r2SCAN meta-GGA gives CaPdPtGe2 (I-4m2, No. 119) an integrated solar absorptance A_sol of an optically flat surface of 38 %, a plasmonic FOM (−Re ε/Im ε) at 633 nm of 0.51, an optical reflectance for 633 nm light of 54 %, a light transmittance τv of a layer of thickness 10 nm under daylight illumination of 48 %, a variation of reflectance R with polarisation at 633 nm of 21 points and a plasma frequency anisotropy ωp,mid/ωp,max along the principal axes of 0.97.